{"formula": "gaseous CF3", "case": "name: trifluoromethyl radical", "xc": "binary-encounter-Bethe (BEB) theory on Hartree-Fock orbitals with an ωB97M-V threshold", "remark": "not checked against measurements", "electron-impact ionization rate coefficient (Maxwellian electrons, kT = 2 eV) [m³/s]": 1.9e-17, "electron-impact ionization rate coefficient (Maxwellian electrons, kT = 3 eV) [m³/s]": 1.9e-16, "electron-impact ionization rate coefficient (Maxwellian electrons, kT = 5 eV) [m³/s]": 1.8e-15, "electron-impact ionization rate coefficient (Maxwellian electrons, kT = 10 eV) [m³/s]": 1.5e-14}
{"formula": "(Al + F)-doped rutile TiO2 (8-f.u. cell, 1 Ti replaced with Al, 1 O replaced with F)", "case": "film orientation: (110), biaxial strain: -2%, space group: Cm, configuration: lowest in energy found, axes: ideal rutile with a ≤ b, conditions: single domain, 0 K, fixed strain", "xc": "r2SCAN+rVV10 with PBEsol's Born charges and ε∞", "remark": "this method missed its lab check; the cell is polar, so this may be a frozen ferroelectric's response; undoped rutile TiO2 comes out much too soft", "lowest principal static permittivity": 34.8, "middle principal static permittivity": 48.2, "highest principal static permittivity": 88.4}
{"formula": "the reactant complex of the gas-phase reaction HfCpCl3 + Si(OCH3)(OSiH3)3 → Hf(CH3O)CpCl2 + SiCl(OSiH3)3", "case": "singlet; second reactant: a molecular model of a methoxy group; surface modeled: silica", "xc": "ωB97M-V//ωB97X-D3(BJ)", "remark": "not checked against measurements", "enthalpy at 298 K relative to the separated reactants [kJ/mol]": -75.3}
{"formula": "Cu(100) at zero adsorbate coverage", "case": "etch step HCl(g) → Cl (on 4 Cu) + H (on 2 Cu) (HCl breaking its H-Cl bond), A = 1.01 nm² per surface cell", "xc": "r2SCAN+rVV10", "Bader charge of the reacting Cl atom at the transition state [e]": -0.41, "Bader charge of the reacting H atom at the transition state [e]": 0.20}
{"formula": "gas-phase dissociation Al(iBu)3⁺ → Al(iBu)2 + iBu⁺ (rearranged)", "xc": "ωB97M-V//ωB97X-D3(BJ)", "remark": "not checked against measurements", "dissociation energy at 0 K [eV]": 1.97}
{"formula": "Σ3 (112)[1-10] symmetric tilt grain boundary in fluorite CoSi2", "xc": "DFT-r2SCAN", "remark": "may include another fault beside the boundary; a lower structure may exist", "radius of the largest interstitial hole, to the nearest nucleus [Å]": 2.33}
{"formula": "gas-phase dissociation GeCl4(NMe3)⁺ (in loosely held pieces) → GeCl3(NMe3) + Cl⁺", "xc": "ωB97M-V//ωB97X-D3(BJ)", "remark": "not checked against measurements", "dissociation energy at 0 K [eV]": 8.59}
{"formula": "pair of neutral Al and Te atoms in vacuum", "case": "lowest state found, E(AB) − E(A) − E(B)", "xc": "scalar-relativistic MP2", "remark": "not checked against measurements; less sure, as one determinant describes the pair poorly", "interaction energy (0.5 Å apart) [eV]": 1278.7}
{"formula": "bare MgO(100)", "case": "etch step COF2(g) → COF (on 1 Mg and 1 O) + F (on 2 Mg) (COF2 breaking its C-F bond), 1.41 nm² cell", "xc": "r2SCAN+rVV10", "remark": "not checked against measurements; a lower path may exist; the path starts from an adduct; the saddle covers only a later part of the step; the saddle may be that of another motion", "activation barrier (from the start of the path) [eV]": 0.76, "transition-state energy (relative to the separated reactants) [eV]": -0.78}
{"formula": "TiSi2", "sg": "Cmcm", "case": "slip by [10-1] on (010), between atomic planes 1.58 Å apart, axes a < c < b", "xc": "RPBE on r2SCAN geometries", "remark": "not checked against measurements", "unstable stacking fault energy (relaxed only along the normal) [mJ/m²]": 1598}
{"formula": "amorphous In-Zn oxide (In:Zn = 5:1)", "case": "In atom (bonded to 5 O; 3.03 Å from the defect) at an O vacancy holding two H (charge +2; as one H on metal and a hydroxyl; the missing O was bonded to 4 In and 1 Zn; nearest metals Zn at 2.0 Å, In at 2.3 Å, In at 2.6 Å, In at 2.7 Å and In at 2.8 Å)", "xc": "DFT-r2SCAN", "remark": "not checked against measurements; a learned potential made the glass; without the cell's charged background, about 0.2 eV higher per unit of positive charge; with the core hole its sign may differ", "initial-state In 1s binding-energy shift (relative to its element's mean in the defect-free film) [eV]": 0.54, "initial-state In 1s binding-energy shift (relative to the same atom without the defect) [eV]": 0.13}
{"formula": "H adlayer on the Al-terminated RuAl(100) surface", "case": "lateral cell area: 1.07 nm²", "xc": "rev-vdW-DF2", "remark": "not checked against measurements; lies above a mixture of thinner and denser layers in rev-vdW-DF2", "mean formation energy per adsorbate (3.7 per nm², against H2(g)) [eV]": -0.18, "mean formation energy per adsorbate (7.4 per nm², against H2(g)) [eV]": -0.20, "mean formation energy per adsorbate (11.2 per nm², against H2(g)) [eV]": -0.21, "mean formation energy per adsorbate (14.9 per nm², against H2(g)) [eV]": -0.21}
{"formula": "gaseous WF4(NEt2)", "case": "name: (diethylamido)tetrafluorotungsten", "xc": "ωB97M-V//ωB97X-D3(BJ)", "remark": "not checked against measurements", "adiabatic ionization energy [eV]": 7.70}
{"formula": "Al(Me-amd)(CH3)2 adsorbed on Al-terminated θ-CuAl2(001)", "case": "Me-amd: N,N'-dimethylacetamidinate", "xc": "detailed balance with unit sticking on rev-vdW-DF2", "remark": "this method missed its lab check on binding energies; some starts fell apart, so it may be short-lived", "log10 of the desorption rate constant in s⁻¹ (200 °C)": 3.3, "log10 of the desorption rate constant in s⁻¹ (300 °C)": 6.5, "log10 of the desorption rate constant in s⁻¹ (400 °C)": 8.7}
{"formula": "CsCl-type IrAl(110) / 4 atomic planes of hcp Ru(0001) / CsCl-type IrAl(110) junction", "case": "bottom layer first, 5, 10 and 5 surface cells matched in that order, strain at most 3.2%, close-packed rows parallel", "xc": "r2SCAN + Landauer transport", "remark": "this method missed its lab check on sharp joins of pure metals; an idealized interface", "specific resistance [fΩ m²]": 8.95, "mean electron reflection probability [%]": 73.4, "Landauer conductance per area [×10¹⁵ S/m²]": 0.08195}
{"formula": "a-In–Ga–Zn–O with cation ratio In:Ga:Zn = 3:1:2", "case": "In atom (with a share of the trapped electrons; neighbours O at 2.12, 2.16, 2.25, 2.25 and 2.26 Å; nearest metal In at 2.82 Å; 2.38 Å from the defect) at an O vacancy holding one H (charge -1; as H on metal; the missing O was bonded to 3 In and 1 Zn; nearest metals Zn at 1.7 Å, In at 2.1 Å, In at 2.4 Å, In at 2.5 Å and In at 3.5 Å)", "xc": "DFT-r2SCAN", "remark": "such values missed their lab check, which had only other elements; a learned potential made the glass; it may ionize in a larger cell; metals trap two of the electrons, and in HSE06 such forms are almost never as stable as charge +1", "quadrupole coupling C_Q of ¹¹⁵In [MHz]": 173, "field-gradient asymmetry η": 0.74}
{"formula": "As substituting for Si at the coincidence interface of B20 CoSi(001) with Ta-terminated WC-type TaN(0001)", "case": "area per solute 1.54 nm², supercell with 8:21 surface cells, rotation angle 0°, in-plane strains in TaN of -0.5% and -1.5%", "xc": "DFT-PBEsol", "remark": "the same calculation in r2SCAN missed its lab check; an idealized interface, with no sites tried inside the TaN; the interface was relaxed in a higher electronic state; the conductor would break within itself first", "Rice-Wang change in the work of separation per solute atom (negative if embrittling) (solute on the TaN fracture surface) [eV]": -0.33}
{"formula": "GaAs", "sg": "F-43m, cubic", "case": "H_i at the 30° As-core Shockley partial, Burgers vector 1/6⟨112⟩, line along ⟨110⟩, glide plane (111), core structure: glide set, with its core atoms paired along the line, one defect per 16.0 Å of line", "xc": "DFT-r2SCAN", "remark": "this method missed its lab check in Si; includes the potential of a charged line, which depends on the cell", "binding energy to the dislocation (positive if they attract, Fermi level 0.1 eV above the valence band) [eV]": 0.65, "binding energy to the dislocation (positive if they attract, Fermi level 0.65 eV above the valence band) [eV]": 1.75}
{"formula": "MgCl2(10-14) surface", "case": "ligand transfer Cl* + Sn(acac)2 → acac* + SnCl(acac), which hands acac to a top Mg atom (originally bonded to 5 Cl), A = 1.56 nm² per surface cell", "xc": "transition-state theory on ωB97M-V//r2SCAN+rVV10", "remark": "r2SCAN+rVV10 missed its lab check on barriers; a lower path may exist; the products lie above the transition state", "log10 of the rate constant of crossing the barrier in s⁻¹ (from the adsorbed state, 150 °C)": 4.4, "log10 of the rate constant of crossing the barrier in s⁻¹ (from the adsorbed state, 250 °C)": 5.9, "log10 of the rate constant of crossing the barrier in s⁻¹ (from the adsorbed state, 350 °C)": 6.9}
{"formula": "Sb adatom on a freestanding 2H-WS2 monolayer", "xc": "r2SCAN+rVV10", "most stable charge with Fermi level in mid gap [e]": 0.00}
{"formula": "Lu/Ta-codoped ZrO2 in the antipolar Pbca phase, 6.25 cation% Lu and 6.25 cation% Ta", "case": "zero stress, one Zr28Lu2Ta2O64 special quasirandom structure (SQS)", "xc": "r2SCAN+rVV10", "remark": "not checked against measurements", "energy relative to the polar Pca21 phase [meV per formula unit]": -14.4}
{"formula": "gas-phase reaction Pt(CO)3(PH3) → Pt(CO)2(PH3) + CO", "xc": "a collision-limit estimate on r2SCAN-D4//PBE0-D3(BJ)", "remark": "not checked against measurements", "log10 of an upper bound on the high-pressure rate constant in s⁻¹ (200 °C)": 9.8, "log10 of an upper bound on the high-pressure rate constant in s⁻¹ (300 °C)": 11.4, "log10 of an upper bound on the high-pressure rate constant in s⁻¹ (400 °C)": 12.5}
{"formula": "zinc-blende GaP", "sg": "F-43m, cubic", "case": "O at an interstitial site (O_{i}), electrically neutral", "xc": "PBEsol (partly with r2SCAN force constants) + T-matrix", "remark": "not checked against measurements; rough, as an atom is too loosely held to be harmonic", "resonant phonon-scattering frequency [THz]": 0.63}
{"formula": "gaseous In(C5Me5)⁻", "case": "doublet, anion of: (pentamethylcyclopentadienyl)indium", "xc": "ωB97X-D3(BJ)", "remark": "the ion is at best metastable", "zero-point energy [eV]": 5.975}